First-principles data

rhombohedral KTaS3 (R3c, No. 161)
functional: r2SCAN meta-GGA
remark: without LO-TO splitting
highest Γ-point phonon frequency: 491 cm⁻¹

monoclinic Ti2PtPdSi4 (Pm, No. 6), -3.6% (100) biaxial strain
functional: DFT (PBE)
atomic volume: 16 A^3/atom

hcp metallic lithium
functional: optB88-vdW
minimum optical phonon frequency ω_min at the Γ point (imaginary modes negative): 136.1 cm⁻¹

GeSnS3Se (P3m1), on the lattice of ZrSnS3Se
functional: rVV10
C44: 8.01 GPa

tetragonal W4N3 (I4/mmm, No. 139), pressure: 8 GPa
functional: revTPSS
DOS within ~0.2 eV of E_F: 0.713 states/eV per atom

tetragonal LuNi2Si2 (I4/mmm, No. 139), -2% (001) biaxial strain
functional: r2SCAN meta-GGA
DOS within ~0.2 eV of E_F: 0.638 states/eV per atom
strain-induced change in total energy: 8.574 meV/atom
mean in-plane stress (negative in compression): -4.487 GPa

Cu4In7Sb (R3m)
functional: SevenNet-0 (machine-learned potential)
minimum optical phonon frequency ω_min at the Γ point (imaginary modes negative): 20.17 cm⁻¹

monoclinic Si3GeC2 (Cc, No. 9), +2.4% (001) biaxial strain
functional: CHGNet 0.3.0 (machine-learned potential)
strain-induced change in total energy: 13.50 meV/atom
mean in-plane stress (negative in compression): 6.862 GPa

cubic Ru5Cu3 (Im-3m, No. 229)
functional: DFT (PBE)
DOS within ~0.2 eV of E_F: 1.397 states/eV per atom
degree of spin polarisation around E_F: 48.85 %
maximum atom-resolved spin moment: 1.158 μB

rhombohedral LiInPI (R3m, No. 160), at the lattice parameters of LiInPBr
functional: r2SCAN meta-GGA
computed lowest direct bandgap: 1.109 eV

tetragonal Pb2ZrHfO6 (I4mm, No. 107)
functional: DFT (PBEsol)
hole effective mass (harmonic mean over directions): 0.558 m0

orthorhombic HfZrN (Cmmm, No. 65), [010] axis strained uniaxially by -2%
functional: DFT (PBEsol)
remark: without LO-TO splitting
highest Γ-point phonon frequency: 587 cm⁻¹

orthorhombic Ga4PAs3 (Amm2, No. 38), -1.5% (001) biaxial strain
functional: r2SCAN meta-GGA
hole effective mass (harmonic mean over directions): 0.156 m0
strain-induced change in total energy: 4.212 meV/atom
mean in-plane stress (negative in compression): -2.080 GPa

Ir2Cu (Fm-3m), at 20 GPa
functional: optB88-vdW
atomic volume: 14 A^3/atom

SiGe (Pmma), +0.5% biaxial strain in the (001) plane
functional: GFN1-xTB (tight binding)
strain-induced change in total energy: 0.411 meV/atom
mean in-plane stress (negative in compression): 0.574 GPa

hexagonal ScBi2AlO6 (P-6m2, No. 187)
functional: MACE-MPA-0+D3(BJ) (machine-learned potential)
ΔE_f: -2.4 eV/atom